r2SCAN+rVV10 gives rhombohedral MgPSe₃(0001) with a hexagonal tantalum disulfide (0001) overlayer (remark: this method failed a lab check: work of separation) a work of separation W_sep of 0.292 J/m².
r2SCAN+rVV10 predicts that cubic gallium arsenide (110) with a cubic sodium sulfide (111) overlayer, lattice match 3 has a work of separation W_sep of 0.254 J/m², a minimum distance across the interface d_min of 2.90 Å and an interface dipole (ID) of -0.683 eV.